Computed values

harmonic transition-state theory on rev-vdW-DF2 predicts that the elementary step CH3OH* → CH3* + OH* on the Mo/N termination of β-Mo2N(001) (remark: this method missed its lab check on barriers) has a log10 of the rate constant of the forward reaction in s⁻¹ at 200 °C of 0.4, a log10 of the rate constant of the forward reaction in s⁻¹ at 300 °C of 2.6, a log10 of the rate constant of the forward reaction in s⁻¹ at 400 °C of 4.2, a log10 of the site-normalized backward rate constant in s⁻¹ at unit coverages, 300 °C of -6.7 and a log10 γ at 300 °C, γ = reaction probability per gas-surface collision of -5.5. harmonic transition-state theory on r²SCAN+rVV10//rev-vdW-DF2 predicts that surface dissociation of adsorbed O2 to 2 adsorbed O atoms on the silicon-terminated (110) facet of Mo5Si3 (remark: the same calculation in rev-vdW-DF2 missed its lab check on barriers; it probably has a faster way to split) has a log10 of the rate constant of the forward reaction in s⁻¹ at 200 °C of 12.4, a log10 of the rate constant of the forward reaction in s⁻¹ at 300 °C of 12.5, a log10 of the rate constant of the forward reaction in s⁻¹ at 400 °C of 12.7, a log10 of the site-normalized backward rate constant in s⁻¹ at unit coverages, 300 °C of -27.5 and a log10 γ at 300 °C, γ = reaction probability per gas-surface collision of 0.0. rev-vdW-DF2//r²SCAN+rVV10 gives the reaction O-H* + HfCp(NMe2)3 → O-Hf(C5H5)(NMe2)2* + HNMe2 (HfCp(NMe2)3 = (cyclopentadienyl)tris(dimethylamido)hafnium) at a full inhibitor layer of butylamine (bound by BuNH2 + OH* → C4H10N* + H2O; 4.2 per nm²), less one molecule per cell, on amorphous HfO2 surface with an OH density of 6.7 nm⁻² (in-plane cell area 1.19 nm²) (remark: not checked against measurements; a surface atom is drawn up, over an unknown barrier; one patch of a glass that a learned potential made) a ΔE_rxn (separated reactants → adsorbed products) of 0.04 eV. RPBE at r²SCAN's lattice predicts that an O–Cl defect pair (O_i–Cl_C) in 4H-SiC (P6_3mc) (4H polytype, charge +3, C1 symmetry, local vibrational mode: the only one, an asymmetric C-O-Si stretch) (remark: the structure may be metastable in r2SCAN) has a wave number within the harmonic approximation of 1160 cm-1. r2SCAN gives an In atom (bonded to 6 O; 3.68 Å from the defect) at an O vacancy (charge +2; the missing O was bonded to 1 In, 2 Ga and 1 Zn; nearest metals Zn at 2.0 Å, In at 2.1 Å, Ga at 2.2 Å, Ga at 2.3 Å and In at 3.7 Å) in non-crystalline In–Ga–Zn oxide with [In]:[Ga]:[Zn] = 3:1:2 (remark: such values missed their lab check, which had only other elements; a learned potential made the glass; includes a lasting rearrangement of the glass) a ¹¹⁵In nuclear quadrupole coupling constant (C_Q) of 195 MHz and a quadrupolar asymmetry of 0.52. ωB97M-V//PBE0-D3(BJ) predicts that the gas-phase reaction GeH3(CF3) → GeH2(CF3) + H has a BDE_298 of 354.5 kJ mol⁻¹, a reaction Gibbs energy, Δ_rG, at T = 298 K and p = 1 bar of 316 kJ mol⁻¹, a reaction Gibbs energy, Δ_rG, at T = 500 K and p = 1 bar of 290 kJ mol⁻¹ and a reaction Gibbs energy, Δ_rG, at T = 700 K and p = 1 bar of 263 kJ mol⁻¹. LDA gives w-AlN with 18.8% Zr and 6.25% compensating vacancies on the cation sublattice (unstressed, disorder represented by a single Al36Zr9N48 quasirandom cell) (remark: not checked against measurements) a lattice parameter a of 3.206 Å and a c of 4.911 Å. r²SCAN with HSE06 band edges gives Ga on Y's site in cubic Y2O3 (Ia-3) (on the 8a site with 6 O neighbours at a mean 2.28 Å, in the growth that favours it most, with chemical potentials relative to the elements of -3.83 eV for Ga and -8.04 eV for Y) (remark: not checked against measurements) a formation energy at the VBM for charge state +3 of -0.05 eV, a formation energy at the VBM for charge state 0 of 1.50 eV, a formation energy at the VBM for charge state -1 of 6.57 eV, a formation energy at the VBM for charge state -2 of 10.87 eV and a formation energy with the Fermi level at midgap of 1.50 eV. rev-vdW-DF2//r²SCAN+rVV10 gives the reaction ZnEt2 → ZnEt* + Et* (dissociative adsorption) on pristine Mo(110) surface (in-plane supercell area 1.12 nm²) (remark: not checked against measurements) an adsorption energy of the reactant before it reacts (negative values mean binding) of -1.67 eV, a reaction energy ΔE, separated reactants → product of -2.46 eV and an energy of the product at the best site found, relative to the separated reactants of -2.57 eV. B2GP-PLYP-D3(BJ)//ωB97X-D3(BJ) gives the gas-phase dissociation Mo(NtBu)2Cl2 → Mo(NtBu)2Cl + Cl (remark: not checked against measurements; spin-contaminated) an energy required to break the bond at T = 0 K of 4.57 eV. LAK on r²SCAN geometries gives an O atom (bonded to 1 In, 2 Ga and 1 Zn; 3.05 Å from the defect) at interstitial H (charge -1; as H on metal; nearest metals In at 1.9 Å, In at 2.0 Å, Zn at 2.8 Å, In at 2.9 Å and Ga at 3.2 Å) in amorphous In-Ga-Zn oxide (In:Ga:Zn = 1:4:1) (remark: such values missed their lab check; a learned potential made the glass; usually not the lowest form at this charge) a C_Q (e²qQ/h) of ¹⁷O of 2.30 MHz. ωB97M-V/SMD//B3LYP-D4 gives the second transition state in the aqueous cleavage of the Si-O bond of Si(CH3)(OH)2-OSiH3 (a cluster model of a low-k organosilicate) by water (helped by NH4⁺) (3 further explicit waters, etchant at 1 mol/L, associative path; at this point: Si-O breaks and 2 H transfers) a Si–O(leaving group) Wiberg bond index of 0.46, a q_IAO(central Si) of 1.77 e and an IAO charge on the leaving O of -1.00 e. HSE06 ΔSCF on r²SCAN+rVV10 geometries predicts that a C atom (in C3H10NOSi; bonded to 3 H and Si) of the adsorbed product of the step O-SiMe2(NMe2)* + H2O → O-SiMe(NMe2)(OH)* + CH4 (earlier: SiMe2(NMe2)2 binds at O-H and loses NMe2 as HNMe2) on α-cristobalite SiO2(101) with 4.9 single silanols per nm² (coverage 0.61 per nm²) (remark: not checked against measurements; the product may have lower forms) has a C 1s core-electron binding energy shift (ΔCEBE) from C with 3 H and one Si as bonded neighbors in an isolated Me2Si(NMe2)2 molecule of 0.57 eV. r2SCAN predicts that cadmium-doped InP (F-43m) with a dopant concentration of 7.3×10²⁰ atoms/cm³ (3.7% of the indium replaced) (periodic impurity array (q = 0), undoped r2SCAN+rVV10 latt. params., w/o SOC) (remark: the same calculation in HSE06 missed its lab check) has a theoretical change in E_g on adding as many holes to the undoped host in jellium of 0.014 eV, a shift of the absorption edge to higher energy in the dopant-free host with the same number of holes in jellium of 0.373 eV, an optical mass m_opt with the acceptors replaced by host atoms and jellium at the same hole count of 0.520 m_0 and an unscreened plasma energy of the pristine host with as many holes and a uniform compensating background charge of 1.39 eV. r²SCAN+SOC predicts that YIrSi3 (I4mm) (r2SCAN-relaxed structure) has a ⟨v_F⟩ of 7.00 ×10⁵ m/s. HSE06 predicts that C on B's site beside an adatom of H in free-standing monolayer h-BN (remark: the same atoms are lower as another defect; such values missed their lab check) has a (+2/0) transition level above the valence band of -0.50 eV and a CTL (+2/0) w.r.t. vacuum of -7.07 eV.